According to r²SCAN+rVV10, tetragonal (P42/nmc) ZrO2 with V on 6.25% of the cation sites and N on 3.12% of the anion sites (stress-free, one quasi-random Zr30V2O62N2 cell) has a density of 5.961 g/cm³ and an effective polar phonon frequency of 224 cm-1.
At the DFT-PBEsol level, randomly distributed substitutional In on Rh sites in cubic Rh [Fm$\bar{3}$m] (concentration of 2.9 per 100 host sites) shows a density of 12.6 g/cm³ and a volume change from the perfect crystal with as many sites (uncertain by 0.5 points or more) of 1.2 %.
At the rev-vdW-DF2 level, solid Fe2(C4H8S2)(CO)6 (C4H8S2 has SMILES CCC([S-])C[S-]) (molecular solid, space group P$\bar{1}$, 4 f.u. per primitive cell, ordered approximation to the disordered crystal) shows a density of 1.843 g/cm³.
At the r²SCAN+rVV10 level, tetragonal (P42/nmc) Hf$_{0.5}$Zr$_{0.5}$O$_2$:Y,Cl with Y at a cation-site fraction of 6.25% and Cl at an anion-site fraction of 3.12% (zero pressure, one Hf$_{15}$Zr$_{15}$Y$_2$O$_{62}$Cl$_2$ SQS) (remark: the tetragonal cell is distorted, and is tetragonal only on average) shows a density of 7.925 g/cm³ and an effective polar phonon frequency of 193 cm-1.
At the rev-vdW-DF2 level, solid Sr(C12H26O6)(hfac)2 (C12H26O6 has SMILES COCCOCCOCCOCCOCCOC) (hypothetical molecular crystal built by substitution into the Ba analogue's structure, C2/c, 4 f.u. per primitive cell) shows a density of 1.714 g/cm³ and a lattice constant along the unique axis of 13.969 Å.
At the r²SCAN+rVV10 level, polar orthorhombic (Pca2_1) HfO$_2$, La on 3.12% of cation sites, Y on 3.12% of cation sites, compensating O vacancies on 1.56% of O sites (zero pressure, one Hf$_{30}$LaYO$_{63}$ SQS) shows a density of 10.194 g/cm³ and an effective polar phonon frequency of 303 cm-1.
At the DFT-PBEsol level, randomly placed Cu atoms on Al sites in Al [Fm-3m] (5.8 per 100 lattice sites) shows a density of 3.05 g/cm³ and a volume change from the perfect crystal with as many sites (uncertain by 0.5 points or more) of -2.2 %.
According to rev-vdW-DF2, solid Ti(C10H18N2P)3 (C10H18N2P has SMILES CC(C)(C)c1n[n-]c(C(C)(C)C)p1) (molecular solid, space group P$\bar{1}$, 2 f.u. per primitive cell, ordered approximation to the disordered crystal) has a density of 1.154 g/cm³.
At the rev-vdW-DF2 level, the SbBr$_3$ crystal (molecular solid, orthorhombic Pnma, 4 formula units per unit cell) shows a density of 4.606 g/cm³, a shortest lattice constant of 6.718 Å, a middle lattice constant of 8.122 Å and a longest lattice constant of 9.554 Å.
At the DFT-PBEsol level, vacancies created by randomly removing Si atoms in orthorhombic Ni$_2$Si [Pnma] (12.0 per 100 lattice sites, i.e. 36% of the Si sublattice, ferromagnetic initialization) (remark: the lattice partly rebuilt itself on relaxing; not fully relaxed) shows a density of 7.75 g/cm³ and a volume change from the perfect crystal with as many sites (uncertain by 0.5 points or more) of -8.7 %.
According to DFT-PBEsol, randomly distributed substitutional Cu on Ir sites in cubic Ir [Fm$\bar{3}$m] (concentration of 12.0 per 100 host sites) has a density of 21.2 g/cm³ and a volume change from the perfect crystal with as many sites (uncertain by 0.5 points or more) of -1.7 %.
At the DFT-PBEsol level, randomly distributed substitutional Ru on Mo sites in cubic Mo [Im$\bar{3}$m] (concentration of 12.0 per 100 host sites) shows a density of 10.7 g/cm³ and a volume change from the perfect crystal with as many sites (uncertain by 0.5 points or more) of -1.3 %.
At the rev-vdW-DF2 level, solid Nd(C2H12B2N)3(thf) (C2H12B2N has SMILES [BH3-][N+]([BH3-])(C)C) (molecular crystal, space group Pca21, 8 formula units per primitive cell, an ordered model of a disordered crystal) shows a density of 1.271 g/cm³, a shortest lattice constant of 10.308 Å, a middle lattice constant of 20.360 Å and a longest lattice constant of 21.502 Å.
At the DFT-PBEsol level, randomly distributed substitutional Ga on W sites in cubic W [Im$\bar{3}$m] (concentration of 3.0 per 100 host sites) shows a density of 19.3 g/cm³ and a volume change from the perfect crystal with as many sites (uncertain by 0.5 points or more) of -0.2 %.
According to DFT-PBEsol, randomly placed F atoms on C sites in TaC [Fm-3m] (12.0 per 100 lattice sites, or 24% of the C sites) (remark: the lattice partly rebuilt itself on relaxing) has a density of 13.9 g/cm³ and a volume change from the perfect crystal with as many sites (uncertain by 0.5 points or more) of 5.7 %.
According to r²SCAN+rVV10, SnO$_2$ in non-crystalline form (cell size: 105 atoms, number of cells: 5) (remark: a learned potential made the glass) has a density of 6.69 g/cm³.
At the r²SCAN+rVV10 level, Ca-doped monoclinic HfO$_2$ (P21/c) with 3.12% of cation sites doped, charge-compensating O vacancies on 1.56% of O sites and uncompensated O vacancies on a further 3.12% (zero pressure, one Hf$_{31}$CaO$_{61}$ SQS) (remark: only r2SCAN+rVV10 found the lowest electronic state) shows a density of 9.918 g/cm³.
According to DFT-PBEsol, structurally amorphous Ru$_{35}$Zr$_{65}$ (melt-and-quench method) (remark: not fully relaxed; a learned potential made the glass) has a density of 8.15 g/cm³.
According to r²SCAN+rVV10, wurtzite ZnS alloyed with Mg at 16.7% of the cation sites (zero pressure, one Zn$_{40}$Mg$_8$S$_{48}$ SQS) has a density of 3.785 g/cm³, an effective polar phonon frequency (perpendicular to c) of 291 cm-1 and an effective polar phonon frequency (along c) of 286 cm-1.
At the DFT-PBEsol level, structurally amorphous PtAl$_2$ (melt-and-quench method) (remark: a learned potential made the glass) shows a density of 8.61 g/cm³ and a volume change from the Fm-3m crystal with as many atoms (uncertain by 0.5 points or more) of -6.2 %.
At the rev-vdW-DF2 level, solid Ru(C20H28) (C20H28 has SMILES CC(C)(C)C([c-]1cccc1)C([c-]1cccc1)C(C)(C)C) (molecular crystal, space group P21212, 2 formula units per primitive cell, an ordered model of a disordered crystal) shows a density of 1.506 g/cm³, a shortest lattice constant of 7.750 Å, a middle lattice constant of 9.693 Å, a longest lattice constant of 10.846 Å and a lowest optical phonon wavenumber at Γ of 27 cm-1.
According to rev-vdW-DF2, solid Y2(OtBu)2(C5H5)4 (hypothetical molecular crystal built by substitution into the Er analogue's structure, P21/c, 2 f.u. per primitive cell) has a density of 1.547 g/cm³, a lattice constant along the unique axis of 15.664 Å and a lowest optical phonon wavenumber at Γ of 17 cm-1.
At the r²SCAN+rVV10 level, Hf$_{0.5}$Zr$_{0.5}$O$_2$:Y,H (P21/c monoclinic) with 6.25% cation-site Y and 3.12% anion-site H (zero pressure, one Hf$_{15}$Zr$_{15}$Y$_2$O$_{62}$H$_2$ SQS) shows a density of 7.740 g/cm³ and an effective polar phonon frequency of 355 cm-1.
According to DFT-PBEsol, vacancies created by randomly removing Si atoms in orthorhombic TiSi [Pnma] (3.1 per 100 lattice sites, i.e. 6% of the Si sublattice, ferromagnetic initialization) (remark: relaxed without spin) has a density of 4.28 g/cm³ and a volume change from the perfect crystal with as many sites (uncertain by 0.5 points or more) of -0.9 %.
According to rev-vdW-DF2, solid In(iPr-guan)2Cl (hypothetical molecular crystal built by substitution into the Al analogue's structure, P21/c, 4 f.u. per primitive cell) has a density of 1.350 g/cm³ and a lattice constant along the unique axis of 9.834 Å.
According to r²SCAN+rVV10, polar orthorhombic (Pca21) Hf0.75Zr0.25O2 with Sc on 12.5% of the cation sites and compensating vacancies on 3.12% of the O sites (stress-free, one quasi-random Hf21Zr7Sc4O62 cell) has a density of 8.670 g/cm³ and an effective polar phonon frequency of 277 cm-1.
According to DFT-PBEsol, randomly distributed substitutional Pd on Ta sites in cubic Ta [Im$\bar{3}$m] (concentration of 3.0 per 100 host sites) has a density of 17.0 g/cm³ and a volume change from the perfect crystal with as many sites (uncertain by 0.5 points or more) of -0.5 %.
At the r²SCAN+rVV10 level, Y-Mo co-doped m-Hf$_{0.5}$Zr$_{0.5}$O$_2$ (P21/c), 12.5 cat% Y and 6.25 cat% Mo (zero pressure, one Hf$_{13}$Zr$_{13}$Y$_4$Mo$_2$O$_{64}$ SQS) shows a density of 7.524 g/cm³ and an effective polar phonon frequency of 333 cm-1.
According to DFT-PBEsol, structurally amorphous Ru$_{30}$Al$_{45}$C$_{25}$ (melt-and-quench method) (remark: some light atoms bonded to each other; not fully relaxed; a learned potential made the glass) has a density of 5.89 g/cm³.
At the r²SCAN+rVV10 level, tetragonal (P42/nmc) Hf$_{0.5}$Zr$_{0.5}$O$_2$:Sc,H with Sc at a cation-site fraction of 6.25% and H at an anion-site fraction of 3.12% (zero pressure, one Hf$_{15}$Zr$_{15}$Sc$_2$O$_{62}$H$_2$ SQS) shows a density of 8.040 g/cm³ and an effective polar phonon frequency of 191 cm-1.